Computed values

formula  case  functional  remark  result
(0001)-oriented β-Si3N4 covered by NH2 and NH species at respective areal densities of 6.0 and 6.0 per nm²  etch step (*N)2(*NH)Hf(NH2) + HF(g) + H2O(g) → (*N)2(*NH)HfF + H2O(g) + NH3(g) (HF replacing NH2, with H2O as the proton's relay; Hf in place of the reacting Si atom; the site also has a dative bond to *NH), 1.50 nm² cell  HSE06-D3(BJ)//r²SCAN+rVV10  not checked against measurements; a proton is already shared or passed in the adsorbed state  co-adsorption energy of both molecules before reaction (negative if bound) -1.61 eV
α-cristobalite SiO2(101) with a single-silanol density of 4.9 nm⁻²  reaction O-H* + SiCl4 + pyridine → O-SiCl3* + pyridine·HCl (first ligand exchange), 1.63 nm² cell  RPBE//r²SCAN+rVV10  not checked against measurements  co-adsorption energy of both molecules before reaction (negative if bound) 0.04 eV; reaction energy (from the separated reactants to the separated products) -0.38 eV; reaction energy (from the separated reactants to the separated products, at the best site found) -0.40 eV; reaction energy (from the separated reactants to the adsorbed products, before desorption) -0.47 eV; desorption energy of the gaseous product 0.08 eV